cesium pentafluoroaluminate (Cs2AlF5) (space group P4/mmm) by GGA-PBEsol => bulk modulus 27 GPa